DFT-PBEsol run on Al₂GaB₂N₅ (R3m) finished: effective mass of electrons = 0.41 m0
DFT-PBEsol run on AcNaPH (P4/nmm) finished: effective mass of electrons = 0.34 m0
TASK run on CsAsS2 (R-3m) finished: effective mass of electrons = 0.26 m0
PBEsol+D3 run on AuNa₄I₂Cl (P2/m) finished: effective mass of electrons = 0.33 m0
DFT (r2SCAN) run on CdMgK₂As₂ (P-4m2) finished: effective mass of electrons = 0.13 m0
DFT (r2SCAN) run on GaCuNaBO₄ (I-4) finished: effective mass of electrons = 0.40 m0
EV93 run on BaGe₂Br₆ (C2/m) finished: effective mass of electrons = 0.63 m0
DFT (r2SCAN) run on HgGaAlTeS2Se (P1) finished: effective mass of electrons = 0.19 m0
r2SCAN+D3(BJ)-ATM+SOC run on GaAl₂In₂Sb₄As (Imm2) finished: effective mass of electrons = 0.05 m0
HISS run on Bi₄CdZnSr₄ (Cm) finished: effective mass of electrons = 0.06 m0
N12 run on K₂RbAgOI₂ (I4mm) finished: effective mass of electrons = 0.39 m0
DFT-PBEsol run on Ba₃SSe₂ (C2/c) (remark: doubtful) finished: effective mass of electrons = 0.41 m0
r2SCAN-L run on Be₂Cd₄STe₅ (P3m1) finished: effective mass of electrons = 0.17 m0
optPBE-vdW run on CsNaOsO4 (I-4) finished: effective mass of electrons = 3.85 m0
DFT-PBEsol run on Cs2SbOCl5 (I4mm) finished: effective mass of electrons = 0.66 m0
DFT-PBEsol run on HgMgS₂ (I-42d) finished: effective mass of electrons = 0.17 m0
AM05 run on MgCdSSe (P-4m2) finished: effective mass of electrons = 0.16 m0
optB88-vdW run on CsRb2TaTe4 (I-42m) finished: effective mass of electrons = 0.79 m0
DFT (r2SCAN) run on Al₂AsSb (R3m) finished: effective mass of electrons = 0.13 m0
DFT-PBEsol run on Al₄InAs₂Sb₃ (Cm) (remark: doubtful) finished: effective mass of electrons = 0.25 m0
hybrid DFT (HSE06) run on ZnInAsSe (R3m) finished: effective mass of electrons = 0.07 m0
DFT (r2SCAN) run on AlAgMg₂Te₄ (I-42m) finished: effective mass of electrons = 0.17 m0
r2SCAN+D3(BJ) run on BiInS₃ (C2/m) finished: effective mass of electrons = 0.41 m0
rev-vdW-DF2+U run on Cd₂P₂O₇ (C2/m) finished: effective mass of electrons = 0.42 m0